| formula | system | theory | remark | result |
|---|---|---|---|---|
| deprotonation of [Ge(C$_2$H$_4$NO$_2$)(OH)$_3$(H$_2$O)] to [Ge(C$_2$H$_4$NO$_2$)(OH)$_4$]⁻ and H⁺ in aqueous solution | ligand, in any protonation state: glycinate | r2SCAN-D4/SMD//B3LYP-D4 with no outer waters and a literature proton hydration energy | the same calculation in ωB97M-V/SMD missed its lab check; the method's mean absolute error on like measurements is 4.0 log units | pK_a at 25 °C 5.3 |
| SiO$_2$ in non-crystalline form | one HCl molecule, at one cell's lowest site, centred 3.21 Å from the nearest atom of the undisturbed glass, closest contact H to O 2.01 Å | r2SCAN on r2SCAN+rVV10 geometries | not checked against measurements; a learned potential made the glass | incorporation energy E$_{inc}$ (free-gas reference, negative means bound) -0.22 eV |
| monoclinic gallium oxide | oxygen vacancy next to an oxygen vacancy, in its lowest form at each charge | DD-r2SCAN | not checked against measurements | relaxation volume for q = +2, E$_F$ at the VBM -0.2 Å³; relaxation volume ΔV$_{rel}$ of the +2 charge state, Fermi energy at the conduction band edge 14.2 Å³; strain derivative of the defect formation energy, dE_f/dε, for biaxial tension in the (001) plane, q = +2, E$_F$ at the VBM 101 meV/%; strain sensitivity of the charged-state formation energy at the VBM, q = +2, uniaxial tensile stress along [100], signed per unit tensile strain -14 meV/% |
| slab model of the tetragonal Hf$_{0.5}$Zr$_{0.5}$O$_2$ (101) surface (P42/nmc, free-standing, 6 cation layers) | indexed on a 3.6 × 3.6 × 5.2 Å cell, Hf and Zr in alternate planes, bare, doped with 2 Y for Hf and 1 O vacancy per 45 Å² cell, dopants in the second cation layer | one-shot HSE06 on r2SCAN+rVV10 orbitals and geometries | the same calculation in r2SCAN+rVV10 missed its lab check; the doped film is only metastable with the dopants in the middle | E$_{seg}$ (vs. film center, negative = favorable) -0.515 eV per Y |
| amorphous Ta$_4$N$_5$ with one Ta atom replaced by Li | mean over sites | r²SCAN | not checked against measurements; a learned potential made the glass; only 2 sites gave a value; sites were chosen for an easy hop of the host's atom | solute–vacancy binding energy for an adjacent Ta vacancy (positive = attraction) -0.60 eV |
| Cu3Au-type Pb$_3$Na | r2SCAN structure | r2SCAN + Boltzmann transport with a constant mean free path | not checked against measurements | transverse Lorentz-force magnetoresistance Δρ/ρ (mean over three axes, B × MFP = 100 T nm) 2.2 %; transverse Lorentz-force magnetoresistance Δρ/ρ (mean over three axes, B × MFP = 1000 T nm) 41 %; orbital magnetoresistance with field parallel to current (average of three axes, B times mean free path = 100 T nm) 1.0 %; orbital magnetoresistance with field parallel to current (average of three axes, B times mean free path = 1000 T nm) 19 % |
| the gas-phase dissociative electron attachment e⁻ + Sc(OMe)2 → Sc(OMe) + OCH3⁻ | - | CCSD(T)//ωB97X-D3(BJ) | not checked against measurements; spin-contaminated | 0 K thermochemical threshold energy 3.09 eV |
| C14 Al$_2$Hf | r2SCAN structure | HSE06 + Boltzmann transport with a constant relaxation time | the same calculation in r2SCAN missed its lab check on Hall coefficients for a constant mean free path; a component's sign depends on the scattering that is assumed | weak-field ordinary Hall coefficient at 295 K with the magnetic field along the a axis 34.0 ×10⁻¹⁰ m³/C; ordinary part of the weak-field Hall coefficient at 295 K for H//c (R$_H$ < 0 if electron-like) -2.00 ×10⁻¹⁰ m³/C; directional mean of the ordinary Hall coefficient for ω$_{cτ}$ ≪ 1 at 295 K (R$_H$ < 0 for electrons) 22.0 ×10⁻¹⁰ m³/C |
| one Ag atom on free-standing monolayer GaSe with one Se vacancy in the upper face | where it lands from above, in a periodic sheet of 63 atoms | HSE06+rVV10 on r2SCAN+rVV10 geometries | - | highest occupied level relative to vacuum on the atom side -4.57 eV; E$_{LUMO}$ − E$_{vac}$ (atom side) -3.74 eV |
| polar orthorhombic (Pca21) HfO2 with Bi on 12.5% of the cation sites and compensating vacancies on 3.12% of the O sites | stress-free, one quasi-random Hf28Bi4O62 cell, single domain, axis 1 the long one and 3 along the polarization as counted from fluorite | LDA | not checked against measurements | second-order elastic constant C11 317 GPa; second-order elastic constant C22 326 GPa; second-order elastic constant C33 330 GPa; second-order elastic constant C23 112 GPa; second-order elastic constant C13 102 GPa; second-order elastic constant C12 125 GPa |
| the reaction RuO(chd)* → Ru(chd)* + O* on Ru(10-15) | chd: 1,3-cyclohexadiene | r2SCAN+rVV10//rev-vdW-DF2 | the same calculation in rev-vdW-DF2 missed its lab check | activation barrier relative to the adsorbed reactant 0.77 eV |
| isolated neutral Ni–As atom pair | lowest electronic state found, the interaction energy over the bare nuclei's repulsion | scalar-relativistic r2SCAN | not checked against measurements | screening function φ(2 Å) -0.000335 |